Computed values

With HSE12s, we obtain for a (010)-oriented Ca₃Zn₂Si₄ surface [No. 12] (8.2 Å film) a N(E) within ~0.2 eV of E_F of 0.310 states/eV per atom.
Calculations on Li2TeF6 [P-31m] with HSE06 (remark: doubtful) yield an electron effective mass m* of 1.30 m₀.
With PET-OMat-S (machine-learned potential), we obtain for Rh3Cu [I4/mmm] a G_VRH of 87.49 GPa, a Young's modulus E in the Hill approximation of 231.6 GPa, a single-crystal elastic constant C11 of 288.8 GPa, a single-crystal elastic constant C12 of 186.5 GPa, a single-crystal elastic constant C13 of 180.0 GPa and a single-crystal elastic constant C33 of 294.8 GPa.
Calculations on Ti4Cu3O12 [Im-3] with r2SCAN yield a N(E) within ~0.4 eV of E_F of 0.300 states/eV per atom.
With r²SCAN+rVV10, we obtain for the (101) surface of Ti5Fe4Ga [P4/mmm] (11.5 Å film) a N(E) within ~0.2 eV of E_F of 0.581 states/eV per atom.
With WC, we obtain for Hf2Ta3VC6 [P3m1] a N(E) within ~0.4 eV of E_F of 0.306 states/eV per atom.
Calculations on a (010) film of YbF₃ (about 10 Å thick, with Br for the outermost F) with r2SCAN (remark: doubtful: the result may owe much to the strain of another method's geometry; 4f levels left out) yield an E_vac − E_VBM of 5.50 eV.
Calculations on ordered Cs₀.₂₅Li₀.₇₅NbS₃ [No. 204] with r2SCAN yield an atomic volume of 20.0 Å³/atom.
Calculations on a substitutional W impurity at the Cu site in CuBC₄N₄ [No. 215] (1 in 4) with optB86b-vdW yield a total magnetization of the cell of 0.999 Bohr magnetons and a largest local spin magnetic moment μ_spin of 0.277 Bohr magnetons.
With PBEsol, we obtain for Sc₃P₂Bi [No. 194] a N(E) within ~0.4 eV of E_F of 0.404 states/eV per atom.
With RPA@PBEsol, we obtain for NiRu7 [P-6m2] (remark: doubtful: it includes the strain energy of another functional's geometry) an enthalpy of formation of 0.06 eV/atom.
With r²SCAN+rVV10, we obtain for BaMnP2Se8 [P-3] a calculated E_LUMO − E_HOMO of 0.015 eV.